Calculated properties

Compound  System  Method  Remark  ΔE_ads, reactive, from the gas phase (exothermic < 0) [eV]
C2H4 adsorbed on germanium (100)-(2×1) terminated with one Cl per dimer atom  coverage 0.78 per nm², reacted: 2 of its C on 1 Ge, inserted into a surface bond, and in the surface 1 Ge-Ge bond opened  HSE06-D3//r2SCAN+rVV10  not checked against measurements; other products may be lower  -0.87